Computed values

[optB88-vdW//rev-vdW-DF2] elementary step HCOOH* → HCOO* + H* on CO-covered Mo(110) with 7.1 preadsorbed CO per nm², periodic surface cell of 1.12 square nanometres (remark: the same calculation in rev-vdW-DF2 missed its lab check on clean surfaces' barriers; the layer rearranges into a higher form than its reference, and a lower one may exist; any barrier to entering the layer is left out): energy of the transition state relative to the gas-phase reactant = -0.91 eV
[r2SCAN+rVV10//rev-vdW-DF2] reaction Ru(Me-amd)2(CO)2* → Ru(CH3NC(CH3)NCH2)(Me-amd)(CO)2* + H* on Ru(0001) precovered with 23.9 B per nm², 1.59 nm² cell, Me-amd: N,N'-dimethylacetamidinate (remark: the same calculation in rev-vdW-DF2 missed its lab check on clean surfaces' barriers; the saddle has no imaginary mode on a rigid slab; the surface itself rearranges; the search may have missed a lower arrangement of the layer): energy of the transition state relative to the gas-phase reactant = -2.30 eV
[optB88-vdW//rev-vdW-DF2] the reaction Rh(acac)3* → Rh(CH3C(O)CHC(CH2)O)(acac)2* + H* on Rh(111) precovered with 11.4 Al per nm², 1.57 nm² cell, acac: acetylacetonate (remark: the same calculation in rev-vdW-DF2 missed its lab check on clean surfaces' barriers; the layer has a lower arrangement that the search missed; the surface itself rearranges; the search may have missed a lower arrangement of the layer): energy of the transition state relative to the gas-phase reactant = -2.91 eV, energy of the transition state less that on the clean surface, both relative to the gas = -0.89 eV
[r2SCAN+rVV10//rev-vdW-DF2] elementary step CH3CH2I* → CH3CHI* + H* on CH2CHCH2-covered Ir(111) with 2.9 preadsorbed CH2CHCH2 per nm², periodic surface cell of 1.03 square nanometres (remark: the same calculation in rev-vdW-DF2 missed its lab check on clean surfaces' barriers; the layer rearranges into a higher form than its reference, and a lower one may exist; any barrier to entering the layer is left out): energy of the transition state relative to the gas-phase reactant = -0.02 eV